DFT results

- Zn$_{2}$Si$_{2}$P$_{2}$SbAs (space group #1): GGA-PBEsol K$_{0}$ 77 GPa
- YScAl2O6 (space group R-3): HSE06 (remark: doubtful: it includes the strain energy of another functional's geometry) mixing energy relative to YSc$_{3}$O$_{6}$ and YAl$_{3}$O$_{6}$ in the R-3 structure -9.459 meV per atom
- ordered PbSi$_{0.5}$Ge$_{1.5}$ (space group #8), at the lattice parameters of Sn$_{2}$SiGe$_{3}$: HSE06 average DOS within approximately ±0.2 eV of the Fermi level 0.020 states/eV per atom
- ZrTi$_{3}$C$_{2}$S$_{2}$ (space group #156): optB88-vdW average DOS within approximately ±0.2 eV of the Fermi level 0.272 states/eV per atom